We ran GGA-PBEsol on a neutral O vacancy (next to 1 Ta and 1 Ti) in trigonal Sr3Ta2TiO9 (P-3m1, no. 164) (30-atom host supercell) and found that its density of states within about 0.4 eV of the Fermi level is 0.296 states/eV per atom.
We ran SG4 on Ca substituting for Au in L12 AuCu3 (Pm-3m) (1 in 8) and found that its density of states within about 0.4 eV of the Fermi level is 0.308 states/eV per atom.
We ran HSE03 on a Ti-on-Sc substitution in tetragonal Sc4MoAl3 (I4/mmm, no. 139) (Ti doping level: 25%) and found that its density of states within about 0.4 eV of the Fermi level is 0.388 states/eV per atom.
When a neutral Ga-on-Sc antisite defect in tetragonal ScV2Ga4 (I4/mmm, no. 139) (28-atom host supercell) is calculated with HSE12, the density of states within about 0.4 eV of the Fermi level is 0.332 states/eV per atom.
When cubic Y3GaN (Pm-3m, no. 221) is calculated with LDA, the density of states within about 0.4 eV of the Fermi level is 0.391 states/eV per atom.
When Ti5TaAl6 (Cmmm) is calculated with HSE, the density of states within about 0.4 eV of the Fermi level is 0.510 states/eV per atom.
When a Ni-on-Ag substitution in rhombohedral AISe (AgInSe2) (R-3m, no. 166) (1 out of 7) is calculated with GGA-PBEsol (remark: doubtful: the moment doesn't fit the electron count, so bands are partly filled on this k-mesh), the density of states within about 0.4 eV of the Fermi level is 0.348 states/eV per atom, the spin polarisation near the Fermi level is -0.06 %, the net spin moment of the cell is 1.734 μB and the largest spin moment on one atom is 0.940 μB.
We ran rev-vdW-DF2 on tetragonal IrRhGa8Al2 (I422, no. 97) and found that its density of states within about 0.4 eV of the Fermi level is 0.357 states/eV per atom.
When tetragonal Sc3CoCu2 (P4/mmm, no. 123) is calculated with r²SCAN, the density of states within about 0.4 eV of the Fermi level is 0.599 states/eV per atom, the spin polarisation near the Fermi level is 7.24 % and the largest spin moment on one atom is 1.136 μB.
We ran HSE12s on rhombohedral Mg4Au3As (R-3m, no. 166) and found that its density of states within about 0.4 eV of the Fermi level is 0.246 states/eV per atom.
When trigonal RuNiCu8Al2 (P3m1, no. 156) is calculated with r²SCAN, the density of states within about 0.4 eV of the Fermi level is 0.512 states/eV per atom.
When a neutral Pd-on-Sn antisite defect in hexagonal Pd6Sn2Te (P-62m, no. 189) (27-atom host supercell) is calculated with r²SCAN, the density of states within about 0.4 eV of the Fermi level is 0.343 states/eV per atom.
We ran r²SCAN+SOC on a neutral W-on-Mo antisite in Nb2WMo (P4/mmm) (32-atom cell) and found that its density of states within about 0.4 eV of the Fermi level is 0.653 states/eV per atom.
We ran HISS on orthorhombic In5Ga3 (Fmmm, no. 69) and found that its density of states within about 0.4 eV of the Fermi level is 0.384 states/eV per atom.
We ran r²SCAN+D3(BJ) on Sr3Ag2 (R-3) and found that its density of states within about 0.4 eV of the Fermi level is 0.716 states/eV per atom.
When trigonal TaWN (P31m, no. 157) is calculated with optB88-vdW, the density of states within about 0.4 eV of the Fermi level is 0.475 states/eV per atom.
When a Zn-on-Co substitution (next to 8 Co and 4 Pd) in tetragonal Co5Pd3 (I4/mmm, no. 139) (1 out of 20) is calculated with GGA-PBEsol, the density of states within about 0.4 eV of the Fermi level is 1.111 states/eV per atom, the spin polarisation near the Fermi level is -70.48 %, the net spin moment of the cell is 37.79 μB and the largest spin moment on one atom is 1.861 μB.
We ran LDA on a neutral Mg vacancy in Mg3In (P63/mmc) (24-atom cell) and found that its density of states within about 0.4 eV of the Fermi level is 0.381 states/eV per atom.
We ran rVV10 on a neutral Se vacancy (site 3 of 4) in trigonal Hf3Se4Te2 (P3m1, no. 156) (36-atom host supercell) and found that its density of states within about 0.4 eV of the Fermi level is 0.341 states/eV per atom.
We ran r²SCAN+SOC on a Co-on-Ge substitution in hexagonal Y5Ge3 (P63/mcm, no. 193) (Co doping level: 8.33%) and found that its density of states within about 0.4 eV of the Fermi level is 0.595 states/eV per atom.
We ran GGA-PBEsol on a neutral Ta vacancy in orthorhombic TiTaCo2Al4 (Pmm2, no. 25) (32-atom host supercell) and found that its density of states within about 0.4 eV of the Fermi level is 0.564 states/eV per atom.
When a Pb-on-In substitution (site 1 of 5) in monoclinic Cu11In9 (P2/m, no. 10) (1 out of 18) is calculated with vdW-DF2, the density of states within about 0.4 eV of the Fermi level is 0.265 states/eV per atom.
We ran r²SCAN on a Ta-on-Nb substitution (site 2 of 2) in monoclinic HfNb2Si2C5 (Cm, no. 8) (1 out of 6) and found that its density of states within about 0.4 eV of the Fermi level is 0.302 states/eV per atom.
When a neutral Hf-on-Y antisite defect in cubic YHfCo4 (F-43m, no. 216) (24-atom host supercell) is calculated with r²SCAN, the density of states within about 0.4 eV of the Fermi level is 0.783 states/eV per atom, the spin polarisation near the Fermi level is -31.82 % and the largest spin moment on one atom is 1.361 μB.
When Co substituting for Cu in IrCuAl6 (P4/mmm) (1 in 4) is calculated with HSE, the density of states within about 0.4 eV of the Fermi level is 0.330 states/eV per atom.
We ran r²SCAN+D3(BJ) on Ag substituting for Mg (next to 6 Mg and 8 Sc) in Mg5Sc6Al (Cmmm) (1 in 15) and found that its density of states within about 0.4 eV of the Fermi level is 0.859 states/eV per atom.
We ran WC on Ge substituting for In in Ni3In (Pm-3m) (25% Ge) and found that its density of states within about 0.4 eV of the Fermi level is 1.084 states/eV per atom, its spin polarisation near the Fermi level is -20.23 %, its net spin moment of the cell is 2.055 μB and its largest spin moment on one atom is 0.192 μB.
We ran GGA-PBEsol on Zr2PdNi3Al2 (P3m1) and found that its density of states within about 0.4 eV of the Fermi level is 0.619 states/eV per atom.
We ran r²SCAN+rVV10 on tetragonal Fe14AlSi (P4/mmm, no. 123) and found that its density of states within about 0.4 eV of the Fermi level is 0.581 states/eV per atom, its spin polarisation near the Fermi level is -38.75 % and its largest spin moment on one atom is 2.800 μB.
When a neutral Cu vacancy (6-fold site) in CaCu7O12 (Im-3) (40-atom cell) is calculated with r²SCAN, the density of states within about 0.4 eV of the Fermi level is 0.548 states/eV per atom.
When tetragonal Ti2Ta2GeSi (P4mm, no. 99) is calculated with OFR2, the density of states within about 0.4 eV of the Fermi level is 0.610 states/eV per atom.
We ran TPSS on RuIn2 (P4/mmm) and found that its density of states within about 0.4 eV of the Fermi level is 0.485 states/eV per atom.